{"formula": "LiBO2", "sg": "I-42d", "case": "B vacancy", "xc": "r2SCAN with HSE06 band edges", "(-2/-3) thermodynamic transition level above the valence band edge [eV]": 4.34, "(-2/-3) thermodynamic transition level below the conduction band edge [eV]": 4.88}
{"formula": "AgCd2AlS4", "sg": "I-42m", "case": "aluminum-site silicon (Si_Al)", "xc": "DFT-HSE06", "(+1/0) thermodynamic transition level above the valence band edge [eV]": 2.43, "(+1/0) thermodynamic transition level below the conduction band edge [eV]": 0.04}
{"formula": "ZnInGaO4", "sg": "R3m", "case": "indium-site zirconium (Zr_In), in the growth regime where the defect forms most readily", "xc": "r2SCAN with HSE06 band edges", "remark": "further charges may be stable", "formation energy at the VBM for charge state +1 [eV]": -2.32, "formation energy at the VBM for charge state 0 [eV]": 0.66}
{"formula": "MgMn3Ru3As4", "sg": "P-6m2", "case": "(11-20)-oriented surface, As termination above MnRu", "xc": "DFT-r2SCAN", "directionally averaged tensile surface stress [N/m]": 2.1}
{"formula": "Zn2GaPN4", "sg": "I-4", "case": "nitrogen vacancy defect (v_N)", "xc": "DFT-HSE06", "remark": "further charges may be stable", "(+3/+1) thermodynamic transition level above the valence band edge [eV]": 0.52, "(+3/+1) thermodynamic transition level below the conduction band edge [eV]": 3.36, "(+1/0) thermodynamic transition level above the valence band edge [eV]": 2.52, "(+1/0) thermodynamic transition level below the conduction band edge [eV]": 1.36, "(0/-1) thermodynamic transition level above the valence band edge [eV]": 3.04, "(0/-1) thermodynamic transition level below the conduction band edge [eV]": 0.85}
{"formula": "Nd3CuSnS7", "sg": "P63", "case": "(0001)-oriented surface, S termination above 3 Nd and, on the other side, Sn termination above 3 S", "xc": "DFT-r2SCAN", "avg. surface energy γ_s [J/m2]": 0.75, "azimuthally averaged mean surface stress (tensile > 0) [N/m]": 0.7}
{"formula": "ZrTiS4", "sg": "C2/m", "case": "S vacancy, site 4i at 0.12 0 0.77", "xc": "r2SCAN+rVV10 with HSE06 band edges", "remark": "further charges may be stable", "ZPL (h⁺ capture at q = +1) [eV]": 0.93, "d_FC (hole capture, initial charge state +1) [eV]": 0.26, "average phonon energy for hole capture in charge state +1 [meV]": 33, "Huang–Rhys factor (lower bound) for hole capture in the +1 charge state": 7.8, "ΔE_b (classical, nonradiative hole capture, q = +1) [eV]": 0.43, "emission peak energy for radiative hole capture in charge state +1 [eV]": 0.67}
{"formula": "WMo2O6", "sg": "P42/mnm", "case": "(100)-oriented surface, O termination above 2 O, from the bulk band edges", "xc": "r2SCAN+U", "valence band maximum below the vacuum level [eV]": 6.66}
{"formula": "Ba3Cu2O5", "sg": "Immm", "case": "(112)-oriented surface, a half-occupied layer of BaO termination above Cu", "xc": "DFT-r2SCAN", "surface energy σ [J/m2]": 0.75}
{"formula": "Cd2(SO4)(OH)2", "sg": "C2/c", "case": "oxygen-site chlorine (Cl_O), Wyck. 8f, x/a = 0.18, y/b = 0.13, z/c = 0.8", "xc": "DFT-HSE06", "(+1/-1) thermodynamic transition level above the valence band edge [eV]": 3.96, "(+1/-1) thermodynamic transition level below the conduction band edge [eV]": 0.61}
{"formula": "monoclinic HfO2", "sg": "P21/c", "case": "diffusion of interstitial tin, net charge +4", "xc": "DFT-r2SCAN", "migration energy barrier E_m parallel to the (-1 0 2) plane [eV]": 2.44, "three-dimensional diffusion barrier (upper limit) [eV]": 2.63}
{"formula": "tetragonal SrTiO3", "sg": "I4/mcm", "case": "diffusion of interstitial argon, net charge 0", "xc": "DFT-r2SCAN", "migration energy barrier E_m parallel to the (1 -1 0) plane [eV]": 0.87, "three-dimensional diffusion barrier (upper limit) [eV]": 1.36}
{"formula": "In2Si2O7", "sg": "C2/m", "case": "oxygen-site chlorine (Cl_O), Wyckoff site 2c, atomic coordinates 0, 0, 0.5", "xc": "r2SCAN with HSE06 band edges", "remark": "further charges may be stable", "(+1/0) thermodynamic transition level above the valence band edge [eV]": 4.64, "(+1/0) thermodynamic transition level below the conduction band edge [eV]": 0.07}
{"formula": "10H-SiC", "sg": "P3m1", "case": "interstitial hydrogen (H_i), in the growth regime where the defect forms most readily", "xc": "r2SCAN with HSE06 band edges", "midgap formation energy [eV]": 2.73}
{"formula": "molybdenite (MoS2)", "sg": "P63/mmc", "case": "chlorine-tantalum pair (Cl_S–Ta_Mo)", "xc": "DFT-HSE06", "E_b (Cl_S^+1 + Ta_Mo^-1 -> (Cl_S-Ta_Mo)^0, positive = bound) [eV]": 0.68, "E_b (Cl_S^0 + Ta_Mo^-1 -> (Cl_S-Ta_Mo)^-1, positive = bound) [eV]": 0.20}
{"formula": "beta-GeSe2", "sg": "P21/c", "case": "selenium self-interstitial (Se_i)", "xc": "r2SCAN+rVV10 with HSE06 band edges", "remark": "further charges may be stable", "(+2/0) thermodynamic transition level above the valence band edge [eV]": 0.28, "(+2/0) thermodynamic transition level below the conduction band edge [eV]": 2.16, "(0/-2) thermodynamic transition level above the valence band edge [eV]": 2.40, "(0/-2) thermodynamic transition level below the conduction band edge [eV]": 0.04}
{"formula": "WMo3S8", "sg": "P-6m2", "case": "neutral sulfur vacancy defect (v_S), Wyckoff site 2h, x = 1/3, y = 2/3, z = 0.44, S-rich growth", "xc": "r2SCAN+rVV10", "formation energy E_f [eV]": 3.11}
{"formula": "Mg3ZnO4", "sg": "Cm", "case": "Co on Mg's site, site 2a at 0.25 0 0.92", "xc": "r2SCAN with HSE06 band edges", "emission linewidth at 300 K for electron capture by the +1 charge state [eV]": 0.64}
{"formula": "MgZnSeS", "sg": "R3m", "case": "neutral magnesium vacancy defect (v_Mg), Mg-rich conditions", "xc": "DFT-r2SCAN", "formation energy E_f [eV]": 6.01}
{"formula": "CaF2", "sg": "Fm-3m", "case": "Na on Ca's site next to O on F's site", "xc": "DFT-HSE06", "net spin moment at charge +2 [μB]": 0, "net spin moment at charge -1 [μB]": 1, "net spin moment at charge -2 [μB]": 0}
{"formula": "Mg0.5Zn0.5SiN2", "sg": "Pna21", "case": "substitutionally disordered alloy", "xc": "DFT-r2SCAN", "avg. NN spacing (Mg–N) [Å]": 2.08, "avg. NN spacing (Zn–N) [Å]": 2.05}
{"formula": "NbPS", "sg": "Immm", "case": "(001) surface, ending in S over Nb", "xc": "DFT-r2SCAN", "outward shift δz of outer S atoms with respect to mid-slab [Å]": -0.28}
{"formula": "kyanite-type Al2GeO5", "case": "germanium-on-aluminum antisite (Ge_Al), atomic position 2i: 0.04, 0.32, 0.3", "xc": "DFT-HSE06", "(+1/-1) thermodynamic transition level above the valence band edge [eV]": 5.09, "(+1/-1) thermodynamic transition level below the conduction band edge [eV]": 0.95}
{"formula": "Rb2YScTe4", "sg": "P2/m", "case": "Zr on Y's site", "xc": "DD-RSH-CAM", "(+1/0) thermodynamic transition level above the valence band edge [eV]": 1.40, "(+1/0) thermodynamic transition level below the conduction band edge [eV]": 0.78, "(0/-1) thermodynamic transition level above the valence band edge [eV]": 2.18, "(0/-1) thermodynamic transition level below the conduction band edge [eV]": 0.01}